We ran a mean-field microkinetic model on r2SCAN+rVV10//rev-vdW-DF2 (worse than guessing on published processes) on AB-type thermal ALD of Rh on Rh(111) (A = Rh(EtCp)(chd), B = (CH3)2NNH2) (doses: 10 Pa for 2 s then 100 Pa for 10 s, with 5 s purges, chd: 1,3-cyclohexadiene) (remark: this model missed its lab check; the model has no sink for the precursor's carbon, so any that stays limits growth; the slab's lower magnetic state isn't used; no growth of Rh, with solid C favoured; that may be false, as this functional puts deposition too far uphill) and found that its net GPC (Rh, 100 °C) is 0.00 atoms/nm², its net GPC (Rh, 200 °C) is 0.00 atoms/nm², its net GPC (Rh, 300 °C) is 0.00 atoms/nm² and its net GPC (Rh, 400 °C) is 0.00 atoms/nm².